BaTiF6 [R-3m], Ga on Ti's site
functional: HSE06
remark: further charges may be stable
(-/0) CTL above the VBM: 1.35 eV
(-/0) CTL below the CBM: 5.36 eV